First-principles data

compound	space group	method	remark	top zone-centre optical mode [cm^-1]
orthorhombic IrPt$_{2}$Fe	Pmmm, No. 47	DFT-HSE06	not the ground state; doubtful; without LO-TO splitting	201